When gaseous Hf(NHMe)4 (name: tetrakis(methylamido)hafnium) is calculated with r2SCAN-D4//ωB97X-D3(BJ) (remark: not checked against measurements), the vertical IE is 7.28 eV and the adiabatic ionization energy (AIE) is 6.99 eV.

We ran HSE06 on r2SCAN+rVV10 geometries on planar-constrained hexagonal h-Al0.83Sc0.17N with 16.7% of the cations replaced by La (zero stress, one Al32Sc8La8N48 special quasirandom structure (SQS)) (remark: not checked against measurements) and found that its energy relative to the wurtzite phase is 210.9 meV per formula unit.

When an isolated pair of neutral Ne and V atoms (lowest electronic state found, head-on collision, by centre-of-mass energy) is calculated with scalar-relativistic LDA (remark: not checked against measurements), the distance of closest approach at 1000 eV is 0.3992 Å and the distance of closest approach at 3000 eV is 0.247 Å.

When a-ZrO2/a-Al2O3 interface with a nearby oxygen vacancy (within a-Al2O3, 4.2 Å beyond interface 2, first shell of 3 Al) is calculated with HSE06 (remark: one site in one model), the net spin polarization N↑ − N↓ in charge state +2 is 0.00 μ_B and the shortest Al–Al internuclear distance across the vacancy with defect charge q = +2 is 2.99 Å.

When [PbCl(OH)(H2O)2] dissolved in water (sawhorse geometry, spin singlet) is calculated with B3LYP-D4/C-PCM with no outer waters, the Pb–Cl bond length is 2.709 Å, the length of the Pb–O(H) bond is 2.243 Å, the shortest Pb–OH2 bond length is 2.666 Å and the greatest lead–oxygen bond length to an aqua ligand is 2.682 Å.

We ran r2SCAN molecular dynamics on one impact of a neutral 25 eV Ar atom on bare Si(100), with buckled dimers (p(2×2)) (incident along the normal, aimed at a point 0.1 Å from the middle of the widest gap between the top atoms, on a line that passes 2.00 Å from Si 1.4 Å below the top and 0.10 Å from Si 2.7 Å below the top, slab at 0 K) (remark: the slab is thin for this impact; one trajectory, not a mean) and found that its final kinetic energy Ek of the atoms left behind after a 700 fs simulation is 2.48 eV, its final potential energy gain after 700 fs is 8.20 eV and its E_diss (damping into the surrounding solid, end of the 700 fs run) is 13.78 eV.

When the reaction Zr* + TaF5(g) → [1 Ta in Zr's place, with 1 F adsorbed]* + ZrF4(g) at a top Zr atom (originally bonded to 6 O) on bare monoclinic ZrO2(-111) (1.33 nm² cell) is calculated with ωB97M-V//r2SCAN+rVV10 (remark: not checked against measurements), the reaction energy of the conversion is -0.76 eV.

When (111) cleavage through a layer of substitutional Pt on Al sites in aluminum (Fm-3m) (1 Pt per 4 primitive in-plane unit cells (planar density 3.63 × 10¹⁴ cm⁻²), electrically neutral cell, fracture plane between layers initially 2.30 Å apart) is calculated with r2SCAN, the cohesive stress at a rigid separation of 0.25 Å is 12.4 GPa, the cohesive stress at a rigid separation of 0.45 Å is 15.0 GPa, the cohesive stress at a rigid separation of 0.65 Å is 14.0 GPa, the cohesive stress at a rigid separation of 0.9 Å is 10.9 GPa, the cohesive stress at a rigid separation of 1.4 Å is 5.89 GPa and the cohesive stress at a rigid separation of 2.2 Å is 2.44 GPa.

We ran scalar-relativistic r2SCAN on a homonuclear pair of neutral zirconium atoms in isolation (lowest state found, head-on (180° c.m. scattering), c.m. energies) (remark: not checked against measurements) and found that its distance of closest approach at 1000 eV is 0.652 Å and its distance of closest approach at 3000 eV is 0.466 Å.

When the isolated neutral Ru–Pb diatomic system (spin-polarized (unrestricted), lowest state found) is calculated with scalar-relativistic PBE0 (remark: unlike r2SCAN's), the 2M_S at R = 0.5 Å is 2 and the 2M_S at R = 1 Å is 0.00.

We ran r2SCAN on an O atom (bonded to 3 In and 1 Zn; 2.41 Å from the defect) at interstitial H (charge -1; as H on metal; nearest metals In at 1.9 Å, In at 1.9 Å, In at 2.5 Å, In at 2.8 Å and Zn at 3.3 Å) in amorphous phase of In-Ga-Zn-O with 5:1:3 cation stoichiometry (remark: not checked against measurements; a learned potential made the glass; usually not the lowest form at this charge; without the cell's charged background, about 0.2 eV higher per unit of positive charge; with the core hole its sign may differ) and found that its initial-state O 1s binding energy relative to the average for oxygen in the defect-free film is 0.03 eV and its initial-state chemical shift of the O 1s XPS binding energy from the same atom's defect-free value is -0.17 eV.

We ran LAK on r2SCAN geometries on an O atom (bonded to 4 In at 2.18 to 2.27 Å) in InGaZnO4 (amorphous, quench rate = 270 K/ps) (defect-free, melt-quenched sample 3) (remark: such values missed their lab check; a learned potential made the glass) and found that its ¹⁷O quadrupolar coupling constant C_Q is -3.36 MHz.

We ran BEEF-vdW on rescaled rev-vdW-DF2 geometries on O in place of one Ni atom 0.2 Å below the Al/Ni-terminated NiAl(110) surface (O relaxes off the site) (remark: the same calculation in rev-vdW-DF2 missed its lab check on pure metals; metastable, as the impurity lies lower away from the site) and found that its substitutional defect formation energy E_f (μ_O from gas-phase H2O minus H2, μ_Ni from the ferromagnetic elemental solid) is 0.46 eV and its segregation energy relative to the equivalent site 4.2 Å below the surface (negative if this site is favored) is -1.02 eV.

We ran PBEsol on C diffusing interstitially in HZO (Pc) (an ordered alloy, path: the lowest for long-range travel along one line, charge +4) (remark: a rival form or path lies close; not checked against measurements) and found that its migration volume (positive if pressure raises the barrier) is -2.7 Å³, its strain derivative of the migration barrier for biaxial strain in the (001) plane (tensile positive) is 22 meV/% and its slope of the hopping barrier versus tensile strain for uniaxial loading along [100] is 20 meV/%.

We ran HSE06 on r2SCAN+rVV10 geometries on the (31-40)-plane 180° domain wall of wz-ZnO (IDB* with kinks 3.5 u.c. apart, migration step = shift of the existing kinks, +1% biaxial strain ⊥ c) (remark: not checked against measurements) and found that its domain wall energy per unit area is 150.8 mJ/m² and its Peierls barrier of the domain wall per unit area is 56.0 mJ/m².

When the gas-phase reaction CH3CH2CH2CH2CH3 → CH3CH2CH2 + C2H5 is calculated with a collision-limit estimate on ωB97M-V//PBE0-D3(BJ) with Lindemann falloff (remark: not checked against measurements), the log₁₀ kub (s⁻¹), upper bound at T = 300 °C and p(N2) = 100 Pa is -12.4.